Formula, System, Method, Remark, Result
(101)-oriented α-cristobalite SiO2 with surface Si–H species at an areal density of 4.9 nm⁻², "HfCl4 adsorbed, A = 1.63 nm² per cell", transition-state theory on r2SCAN+rVV10, not checked against measurements, log10 of the rate constant of molecular desorption in s⁻¹ (150 °C) 12.9
clean tungsten (110) surface, "tetrakis(ethylmethylamido)hafnium adsorbed on a full inhibitor layer of acetylacetone (enol) (bound by Hacac → C5H7O2* + ½ H2; 2.7 per nm²), A = 1.48 nm² per cell", transition-state theory on rev-vdW-DF2//r2SCAN+rVV10, not checked against measurements; with estimated vibrations, log10 of the rate constant of molecular desorption in s⁻¹ (150 °C) 12.9
a-Si3N4 with 4.3 NH2/nm² and 4.3 NH/nm², "H2 adsorbed on a full inhibitor layer of trichloro(propyl)silane (bound by Si(nPr)Cl3 + H* → SiC3H7Cl2* + HCl; 2.6 per nm²), A = 1.16 nm² per cell", transition-state theory on HSE06-D3(BJ)//r2SCAN+rVV10, r2SCAN+rVV10 missed its lab check on layers' densities and losses; one patch of a glass that a learned potential made; the slab has a lower form, log10 of the rate constant of molecular desorption in s⁻¹ (150 °C) 12.9; log10 of the rate constant of molecular desorption in s⁻¹ (250 °C) 12.9; log10 of the rate constant of molecular desorption in s⁻¹ (350 °C) 12.8; log10 of the rate constant of molecular desorption in s⁻¹ (450 °C) 12.8
amorphous HfO2 with 6.7 OH per nm², "(cyclopentadienyl)tris(dimethylamido)hafnium adsorbed on a full inhibitor layer of 1,3-dimethylimidazol-2-ylidene (bound by IMe + H* → C5H9N2*; 0.8 per nm²), 1.19 nm² cell", transition-state theory on rev-vdW-DF2//r2SCAN+rVV10, not checked against measurements; it binds more strongly between the inhibitors; one patch of a glass that a learned potential made; with estimated vibrations, log10 of the rate constant of molecular desorption in s⁻¹ (150 °C) 12.4
clean ruthenium (0001) surface, "tetrakis(tert-butoxo)hafnium adsorbed on a full inhibitor layer of butanal (bound by butanal → C4H7O* + ½ H2; 3.8 per nm²), A = 1.57 nm² per cell", transition-state theory on rev-vdW-DF2//r2SCAN+rVV10, not checked against measurements; with estimated vibrations, log10 of the rate constant of molecular desorption in s⁻¹ (150 °C) 11.3
clean (100) surface of TiN, "Mo(C6H6)2 adsorbed on a full inhibitor layer of acetic acid (bound by AcOH → C2H3O2* + ½ H2; 5.6 per nm²), A = 1.78 nm² per cell", transition-state theory on rev-vdW-DF2//r2SCAN+rVV10, not checked against measurements; a structure isn't fully relaxed; with estimated vibrations, log10 of the rate constant of molecular desorption in s⁻¹ (150 °C) 12.6
amorphous Al2O3 with 7.2 OH per nm², "bis(tert-butylimido)bis(dimethylamido)molybdenum adsorbed on a full inhibitor layer of bis(dimethylamino)dimethylsilane (bound by SiMe2(NMe2)2 + H* → SiC4H12N* + C2H7N; 1.8 per nm²), 1.11 nm² cell", transition-state theory on HSE06-D3(BJ)//r2SCAN+rVV10, not checked against measurements; crowded by its periodic images; one patch of a glass that a learned potential made; the slab has a lower form; with estimated vibrations, log10 of the rate constant of molecular desorption in s⁻¹ (150 °C) 12.0
clean molybdenum (110) surface, "HfCl4 adsorbed on a full inhibitor layer of acetylacetone (enol) (bound by Hacac → C5H7O2* + ½ H2; 3.3 per nm²), A = 1.54 nm² per cell", transition-state theory on rev-vdW-DF2//r2SCAN+rVV10, not checked against measurements; with estimated vibrations, log10 of the rate constant of molecular desorption in s⁻¹ (150 °C) 12.9